Task: estimate the SOGGA result for the (10-10) surface of SrPd2Ga in P63/mmc (3.8 Å film).
Answer: near-Fermi-level density of states (DOS, window half-width ≈ 0.2 eV) 0.564 states/eV per atom

Q: What does vdW-DF-cx give for a sheet of WReS4 in Pmmn (1 layer)?
A: The near-Fermi-level density of states (DOS, window half-width ≈ 0.2 eV) is 0.518 states/eV per atom.

Task: estimate the HSE06 result for the (001) surface of VMo2 in Cmcm (13.0 Å film).
Answer: near-Fermi-level density of states (DOS, window half-width ≈ 0.2 eV) 0.619 states/eV per atom

Task: estimate the PBEsol result for a (110)-oriented slab of AuCuMgY (about 7 Å thick, with palladium in place of the outermost gold) (remark: doubtful).
Answer: near-Fermi-level density of states (DOS, window half-width ≈ 0.2 eV) 0.673 states/eV per atom